First-principles data

the Bethe-Salpeter equation (on r²SCAN's bands, from G0W0's gap) predicts that Al4MgO7 (#148) (gap: G0W0) has a calculated energy of the lowest optically active exciton (with E_g from G0W0) of 7.29 eV.

the Bethe-Salpeter equation (on r²SCAN's bands, from G0W0's gap) gives F2HNa (#58) (gap: G0W0) a calculated energy of the lowest optically active exciton (with E_g from G0W0) of 10.49 eV.

the Bethe-Salpeter equation (on r²SCAN's bands, from G0W0's gap) gives normal spinel Al2MgO4 (gap: G0W0) a calculated energy of the lowest optically active exciton (with E_g from G0W0) of 8.15 eV.

the Bethe-Salpeter equation (on r²SCAN's bands, from G0W0's gap) gives KZn2(BO3)Cl2 (R32) a calculated energy of the lowest optically active exciton (with E_g from G0W0) of 6.35 eV.

the Bethe-Salpeter equation (on r²SCAN's bands, from G0W0's gap) predicts that B2ClK3O10Si3 (#18) has a calculated energy of the lowest optically active exciton (with E_g from G0W0) of 7.85 eV.

the Bethe-Salpeter equation (on r²SCAN's bands, from G0W0's gap) predicts that F2OSn2 (#12) (gap: G0W0) has a calculated energy of the lowest optically active exciton (with E_g from G0W0) of 3.81 eV.

the Bethe-Salpeter equation (on r²SCAN's bands, from G0W0's gap) predicts that BeFHO (#33) (gap: G0W0) has a calculated energy of the lowest optically active exciton (with E_g from G0W0) of 9.68 eV.

the Bethe-Salpeter equation (on r²SCAN's bands, from G0W0's gap) predicts that NaScO2 (Fddd) (gap: G0W0) has a calculated energy of the lowest optically active exciton (with E_g from G0W0) of 6.00 eV.

the Bethe-Salpeter equation (on r²SCAN's bands, from G0W0's gap) predicts that O8S3 (#1) (gap: G0W0) has a calculated energy of the lowest optically active exciton (with E_g from G0W0) of 5.50 eV.

the Bethe-Salpeter equation (on r²SCAN's bands, from G0W0's gap) predicts that B2BeO4 (#148) (gap: G0W0) has a calculated energy of the lowest optically active exciton (with E_g from G0W0) of 10.29 eV.

the Bethe-Salpeter equation (on r²SCAN's bands, from G0W0's gap) gives vacancy-ordered double perovskite Br6Cs2Zr (#225) a calculated energy of the lowest optically active exciton (with E_g from G0W0) of 4.09 eV.

the Bethe-Salpeter equation (on r²SCAN's bands, from G0W0's gap) predicts that As2GeO7Si (#1) (gap: G0W0) has a calculated energy of the lowest optically active exciton (with E_g from G0W0) of 6.05 eV.

the Bethe-Salpeter equation (on r²SCAN's bands, from G0W0's gap) predicts that O12W3Y2 (#15) (gap: G0W0) has a calculated energy of the lowest optically active exciton (with E_g from G0W0) of 4.86 eV.

the Bethe-Salpeter equation (on r²SCAN's bands, from G0W0's gap) gives Cs2O5Se2 (#15) (gap: G0W0) a calculated energy of the lowest optically active exciton (with E_g from G0W0) of 4.48 eV.

the Bethe-Salpeter equation (on r²SCAN's bands, from G0W0's gap) predicts that rock salt BaO (gap: G0W0) has a calculated energy of the lowest optically active exciton (with E_g from G0W0) of 3.67 eV.

the Bethe-Salpeter equation (on r²SCAN's bands, from G0W0's gap) predicts that BF7RbSb (#198) (gap: G0W0) has a calculated energy of the lowest optically active exciton (with E_g from G0W0) of 7.73 eV.

the Bethe-Salpeter equation (on r²SCAN's bands, from G0W0's gap) predicts that Li3NbO4 (P-1) (gap: G0W0) has a calculated energy of the lowest optically active exciton (with E_g from G0W0) of 5.57 eV.

the Bethe-Salpeter equation (on r²SCAN's bands, from G0W0's gap) predicts that rhombohedral IKO3 (gap: G0W0) has a calculated energy of the lowest optically active exciton (with E_g from G0W0) of 4.59 eV.

the Bethe-Salpeter equation (on r²SCAN's bands, from G0W0's gap) predicts that F2H2O2Si (#14) has a calculated energy of the lowest optically active exciton (with E_g from G0W0) of 10.23 eV.

the Bethe-Salpeter equation (on r²SCAN's bands, from G0W0's gap) predicts that NO4P (#14) (gap: G0W0) has a calculated energy of the lowest optically active exciton (with E_g from G0W0) of 2.98 eV.

the Bethe-Salpeter equation (on r²SCAN's bands, from G0W0's gap) predicts that orthorhombic BF4H4N (gap: G0W0) has a calculated energy of the lowest optically active exciton (with E_g from G0W0) of 11.99 eV.

the Bethe-Salpeter equation (on r²SCAN's bands, from G0W0's gap) predicts that Rb2SiAs2F12 (R-3) (gap: G0W0) has a calculated energy of the lowest optically active exciton (with E_g from G0W0) of 7.90 eV.

the Bethe-Salpeter equation (on r²SCAN's bands, from G0W0's gap) gives CaHNSr (#160) (gap: G0W0) a calculated energy of the lowest optically active exciton (with E_g from G0W0) of 2.70 eV.

the Bethe-Salpeter equation (on r²SCAN's bands, from G0W0's gap) predicts that Li3GaAl2O6 (P43212) has a calculated energy of the lowest optically active exciton (with E_g from G0W0) of 6.77 eV.

the Bethe-Salpeter equation (on r²SCAN's bands, from G0W0's gap) gives claudetite (As2O3) (P21/c) a calculated energy of the lowest optically active exciton (with E_g from G0W0) of 5.44 eV.

the Bethe-Salpeter equation (on r²SCAN's bands, from G0W0's gap) predicts that F2KO2V (#11) has a calculated energy of the lowest optically active exciton (with E_g from G0W0) of 2.49 eV.

the Bethe-Salpeter equation (on r²SCAN's bands, from G0W0's gap) predicts that HfNa2Se3 (#162) (gap: G0W0) has a calculated energy of the lowest optically active exciton (with E_g from G0W0) of 2.89 eV.

the Bethe-Salpeter equation (on r²SCAN's bands, from G0W0's gap) gives cristobalite-type BPO4 (I-4) (gap: G0W0) a calculated energy of the lowest optically active exciton (with E_g from G0W0) of 10.81 eV.

the Bethe-Salpeter equation (on r²SCAN's bands, from G0W0's gap) predicts that As2Ga2Na2O7 (#147) (gap: G0W0) has a calculated energy of the lowest optically active exciton (with E_g from G0W0) of 5.48 eV.

the Bethe-Salpeter equation (on r²SCAN's bands, from G0W0's gap) gives AlFLi2O2 (#164) (gap: G0W0) a calculated energy of the lowest optically active exciton (with E_g from G0W0) of 9.64 eV.

the Bethe-Salpeter equation (on r²SCAN's bands, from G0W0's gap) predicts that K3S4V (#217) (gap: G0W0) has a calculated energy of the lowest optically active exciton (with E_g from G0W0) of 2.26 eV.

the Bethe-Salpeter equation (on r²SCAN's bands, from G0W0's gap) gives B2HfO6Zn (#148) (gap: G0W0) a calculated energy of the lowest optically active exciton (with E_g from G0W0) of 6.58 eV.